Calculated properties

1. RbTlH2 [#123]: DFT (PBE) enthalpy of formation 0.23 eV per atom
2. CdIn2GeO6 [P-6m2]: PBE+D3(BJ) enthalpy of formation -1.35 eV per atom
3. Ga6P2AsSb3 [Pmm2]: PET-OMAD-S (machine-learned potential) enthalpy of formation -0.20 eV per atom
4. MoSSe, sheet: PET-OMAD-S (machine-learned potential) enthalpy of formation -0.84 eV per atom
5. NiIr [#65]: SevenNet-l3i5 (machine-learned potential) enthalpy of formation 0.11 eV per atom
6. Sn4S5Se2Te [#8]: rSCAN (remark: doubtful: it includes the strain energy of another functional's geometry) enthalpy of formation -0.40 eV per atom
7. copper dichloride [#123]: MACE-MPA-0 (machine-learned potential) (remark: doubtful: it includes the strain energy of another functional's geometry) enthalpy of formation -0.46 eV per atom; vs lab value: CuCl2 (C2/m): formation enthalpy -220.1 kJ/mol, or -0.7604 eV/atom (298 K)
8. TiZrHf2Se8 [#82]: DFT (PBE) (remark: doubtful: it includes the strain energy of another functional's geometry) enthalpy of formation -0.98 eV per atom
9. HfMoSiN [#160]: PET-MAD-S 1.6 (machine-learned potential) enthalpy of formation -0.60 eV per atom
10. IrTaO4 [#14]: DFT-LDA enthalpy of formation -2.29 eV per atom
11. Ga2AlIn3P6 [#157]: r2SCAN meta-GGA enthalpy of formation -0.44 eV per atom
12. AuNaBr3 [#12]: revTPSS (remark: doubtful: it includes the strain energy of another functional's geometry) enthalpy of formation -0.73 eV per atom
13. CuLiF2 [#123]: DFT (PBEsol) enthalpy of formation -1.78 eV per atom
14. InSc2N3 [#71]: MACE-MPA-0 (machine-learned potential) enthalpy of formation -1.20 eV per atom
15. tungsten monophosphide [#187]: revPBE (remark: doubtful: it includes the strain energy of another functional's geometry) enthalpy of formation -0.36 eV per atom
16. Pt2SnS3Se3 [#156]: PET-OMat-S+D3(BJ) (machine-learned potential) (remark: doubtful: it relaxed to a cell whose proportions differ from the given one's by over 8%) enthalpy of formation -0.41 eV per atom
17. lead zirconate titanate 50/50 [#25]: SevenNet-l3i5 (machine-learned potential) enthalpy of formation -2.37 eV per atom
18. Hg3Mg4O7 [#166]: DFT (PBEsol) (remark: doubtful: it includes the strain energy of another functional's geometry) enthalpy of formation -1.61 eV per atom
19. ordered PtSi0.25Ge0.75 [#6]: WC (remark: doubtful: it includes the strain energy of another functional's geometry) enthalpy of formation -0.55 eV per atom
20. Ag2CoAlF7 [Imma]: PBE+U enthalpy of formation -2.51 eV per atom
21. CaLaNi2O5 [P4/mmm]: PBE+U enthalpy of formation -2.23 eV per atom
22. InScAlN3 [#12], C2 order with 57% unlike pairs: vdW-DF-C09 (remark: doubtful: it includes the strain energy of another functional's geometry) enthalpy of formation -1.26 eV per atom
23. CsPbF3 [Amm2]: SevenNet-0 (machine-learned potential) enthalpy of formation -2.52 eV per atom
24. Cs2CuAlCl6 [Fm-3m]: DFT (PBE) enthalpy of formation -1.49 eV per atom
25. GeSb2Te4, sheet: DFT-LDA enthalpy of formation -0.05 eV per atom
26. Sn5Cu2Ag5 [#156]: rev-vdW-DF2 enthalpy of formation 0.15 eV per atom
27. MoZrN2 [#123]: r2SCAN meta-GGA (remark: doubtful: it includes the strain energy of another functional's geometry) enthalpy of formation -1.07 eV per atom
28. Al2Co [#164]: DFT (PBE) enthalpy of formation -0.21 eV per atom
29. ordered Cd0.5Hg0.5Se [#160]: PET-OMAD-S (machine-learned potential) enthalpy of formation -0.38 eV per atom
30. ZnPdP4 [#7]: DFT (PBEsol) enthalpy of formation -0.25 eV per atom
31. SnGe2O6 [#21]: RPBE enthalpy of formation -1.36 eV per atom
32. PdCo3Si4 [#146]: DFT (PBE) (remark: doubtful: it includes the strain energy of another functional's geometry) enthalpy of formation -0.41 eV per atom